First-principles data

an O vacancy with 2 N in place of 2 O beside it near the interface of orthorhombic Hf0.5Zr0.5O2(100) on amorphous Al2O3 (d_int = 0.0 Å (in a-Al2O3, from interface #1)) was studied in HISS (remark: one site in one model; a lower structure may be missing; involves a charge at which two N have bonded as N2 or its anion; includes a wider rearrangement of the stack; not checked against measurements), where its passivation reaction energy (negative if exothermic) exchanging atoms with N2 molecules and O2 molecules (Fermi level at mid-gap of orthorhombic Hf0.5Zr0.5O2) equals 8.24 eV. Within PBEsol ΔSCF on r2SCAN+rVV10 geometries, a surface Hf atom (bonded to 6 O, and to N of the adsorbate; 1.8 Å below the adsorbate-free surface's top heavy atom; one of 2 alike) beside the adsorbed product of the step O-H* + Sb(NMe2)3 → O-Sb(NMe2)2* + HNMe2 on hydroxylated monoclinic HfO2(-111), with 2.3 terminal OH and 2.3 bridging OH per nm² (coverage 0.76 per nm²) (remark: its lab check passed, but had no case like this; the product may have lower forms; less sure, as electrons probably drifted into a level that the hole pulls down; less sure for a transition metal in a compound) is found to have a core-level Hf 4f7/2 binding-energy shift (relative to the substrate's own line) of 0.03 eV. Within optB86b-vdW on r2SCAN geometries, vacancy-assisted Na migration in cubic NbC [Fm-3m, no. 225] (on the Nb sublattice, in a pair with one Nb vacancy) (remark: not checked against measurements) is found to have a solute-vacancy binding energy (positive if they attract) of -0.13 eV. Within HSE06, a Ga–vacancy defect pair (Ga_Hf–V_O) in ordered Hf0.5Zr0.5O2 [Pc, no. 7] (O site, CN = 2 Hf + 1 Zr, ⟨d⟩ = 2.11 Å, M = 1 μB (q = 0) and 0 μB (q = -1)) (remark: one charge is never the lowest (negative U); one vibration describes it poorly; the host also self-traps holes; such values missed their lab check) is found to have an emission width at 0 K (hole capture at charge -1) of 0.46 eV.